When InSnSb (No. 216) is calculated with GGA-PBEsol (remark: doubtful: the cell is unstable against strain in DFT), the elastic modulus C11 is 37.27 GPa, the elastic modulus C12 is 42.44 GPa and the elastic modulus C44 is -12.74 GPa.

When Pb2SnGeP4 (I-4) is calculated with HSE (remark: doubtful: the cell is unstable against strain in DFT), the elastic modulus C11 is 112.8 GPa, the elastic modulus C12 is 57.06 GPa, the elastic modulus C13 is 37.37 GPa, the elastic modulus C33 is 30.70 GPa and the elastic modulus C44 is 18.91 GPa.

When Na2AgAuS2 (No. 187) is calculated with GGA-PBEsol (remark: doubtful: the cell is unstable against strain in DFT), the elastic modulus C11 is 74.26 GPa, the elastic modulus C12 is 129.0 GPa, the elastic modulus C13 is 18.04 GPa, the elastic modulus C33 is 34.39 GPa and the elastic modulus C44 is 10.98 GPa.

We ran SevenNet-l3i5 (machine-learned potential) on CuSnCl6 (No. 148) (remark: doubtful: the cell is unstable against strain in DFT) and found that its elastic modulus C11 is 25.78 GPa, its elastic modulus C12 is 21.93 GPa, its elastic modulus C13 is 19.74 GPa, its elastic modulus C33 is 59.00 GPa and its elastic modulus C44 is -3.48 GPa.

When bismuth antimonate (No. 88) is calculated with SG4 (remark: doubtful: the cell is unstable against strain in DFT), the elastic modulus C11 is 177.4 GPa, the elastic modulus C12 is 166.4 GPa, the elastic modulus C13 is 76.07 GPa, the elastic modulus C33 is 161.6 GPa and the elastic modulus C44 is 18.20 GPa.

When Hf2AgNi3Al2 (No. 115) is calculated with PET-OMat-S (machine-learned potential) (remark: doubtful: the cell is unstable against strain in DFT), the elastic modulus C11 is 193.1 GPa, the elastic modulus C12 is 121.3 GPa, the elastic modulus C13 is 135.0 GPa, the elastic modulus C33 is 173.0 GPa and the elastic modulus C44 is -11.24 GPa.

We ran PET-MAD-S 1.6 (machine-learned potential) on SrPb4 (No. 139) and found that its elastic modulus C11 is 31.66 GPa, its elastic modulus C12 is 32.88 GPa, its elastic modulus C13 is 29.19 GPa, its elastic modulus C33 is 63.13 GPa and its elastic modulus C44 is 1.76 GPa.

When Ba2RuBO6 (No. 225) is calculated with GGA-PBEsol (remark: not the ground state; doubtful), the elastic modulus C11 is -2076 GPa, the elastic modulus C12 is 1306 GPa and the elastic modulus C44 is 147.3 GPa.

We ran PET-OMat-S (machine-learned potential) on NiCo2GeSi2 (No. 99) and found that its elastic modulus C11 is 191.7 GPa, its elastic modulus C12 is 130.8 GPa, its elastic modulus C13 is 109.3 GPa, its elastic modulus C33 is 139.9 GPa and its elastic modulus C44 is -204.6 GPa.

We ran GGA-PBEsol on HfSi3C4 (No. 115) (remark: doubtful: the cell is unstable against strain in DFT) and found that its elastic modulus C11 is 411.4 GPa, its elastic modulus C12 is 41.53 GPa, its elastic modulus C13 is 133.3 GPa, its elastic modulus C33 is 335.3 GPa and its elastic modulus C44 is -18.76 GPa.

When PdNi (No. 221) is calculated with GGA-PBEsol (remark: doubtful: the cell is unstable against strain in DFT), the elastic modulus C11 is 171.5 GPa, the elastic modulus C12 is 204.6 GPa and the elastic modulus C44 is 136.0 GPa.

We ran GFN1-xTB (tight binding) on Sn7Ge9 (No. 156) and found that its elastic modulus C11 is 57.20 GPa, its elastic modulus C12 is 77.53 GPa, its elastic modulus C13 is 45.13 GPa, its elastic modulus C33 is 114.3 GPa and its elastic modulus C44 is 17.08 GPa.

We ran GGA-PBEsol on CuSi (No. 221) (remark: doubtful: the cell is unstable against strain in DFT) and found that its elastic modulus C11 is 78.96 GPa, its elastic modulus C12 is 144.7 GPa and its elastic modulus C44 is 2.50 GPa.

We ran SevenNet-l3i5 (machine-learned potential) on NiZnGaAl (No. 216) (remark: doubtful: the cell is unstable against strain in DFT) and found that its elastic modulus C11 is 108.8 GPa, its elastic modulus C12 is 125.8 GPa and its elastic modulus C44 is 34.53 GPa.

When ScTa5 (P-62m) is calculated with PET-OMAD-S (machine-learned potential), the elastic modulus C11 is 162.0 GPa, the elastic modulus C12 is 210.0 GPa, the elastic modulus C13 is 123.8 GPa, the elastic modulus C33 is 263.5 GPa and the elastic modulus C44 is 18.32 GPa.

We ran GGA-PBEsol on Rh3CuTi4 (P4/mmm) (remark: doubtful: the cell is unstable against strain in DFT) and found that its elastic modulus C11 is 186.5 GPa, its elastic modulus C12 is 213.4 GPa, its elastic modulus C13 is 169.9 GPa, its elastic modulus C33 is 229.0 GPa and its elastic modulus C44 is 66.44 GPa.

We ran SevenNet-l3i5 (machine-learned potential) on MgTiIrGa (No. 216) and found that its elastic modulus C11 is 124.3 GPa, its elastic modulus C12 is 154.8 GPa and its elastic modulus C44 is 92.09 GPa.

When HgTaPd (No. 129) is calculated with GGA-PBEsol (remark: doubtful: the cell is unstable against strain in DFT), the elastic modulus C11 is 220.2 GPa, the elastic modulus C12 is 104.4 GPa, the elastic modulus C13 is 86.17 GPa, the elastic modulus C33 is 138.0 GPa and the elastic modulus C44 is -32.01 GPa.

When K2BaS2 (I4/mmm) is calculated with BEEF-vdW (remark: doubtful: the cell is unstable against strain in DFT), the elastic modulus C11 is 52.26 GPa, the elastic modulus C12 is 7.33 GPa, the elastic modulus C13 is 7.59 GPa, the elastic modulus C33 is 70.67 GPa and the elastic modulus C44 is -42.04 GPa.

We ran PET-OMAD-S (machine-learned potential) on InGa5BN7 (No. 160) (remark: doubtful: the cell is unstable against strain in DFT) and found that its elastic modulus C11 is 185.3 GPa, its elastic modulus C12 is 238.1 GPa, its elastic modulus C13 is 93.96 GPa, its elastic modulus C33 is 421.4 GPa and its elastic modulus C44 is 74.39 GPa.

We ran GGA-PBEsol on Sr2HfO3F2 (No. 129) (remark: doubtful: the cell is unstable against strain in DFT) and found that its elastic modulus C11 is 154.9 GPa, its elastic modulus C12 is 48.40 GPa, its elastic modulus C13 is 68.68 GPa, its elastic modulus C33 is 110.1 GPa and its elastic modulus C44 is -99.73 GPa.

We ran GGA-PBEsol on CsLiAg2Te2 (No. 164) (remark: doubtful: the cell is unstable against strain in DFT) and found that its elastic modulus C11 is 57.10 GPa, its elastic modulus C12 is 31.79 GPa, its elastic modulus C13 is 14.81 GPa, its elastic modulus C33 is 47.42 GPa and its elastic modulus C44 is -18.96 GPa.

We ran GGA-PBEsol on Nb2MoAu (Fm-3m) (remark: doubtful: the cell is unstable against strain in DFT) and found that its elastic modulus C11 is 202.7 GPa, its elastic modulus C12 is 221.0 GPa and its elastic modulus C44 is 71.06 GPa.

We ran MACE-MPA-0 (machine-learned potential) on Au2In (Fd-3m) and found that its elastic modulus C11 is 72.74 GPa, its elastic modulus C12 is 77.34 GPa and its elastic modulus C44 is 21.92 GPa.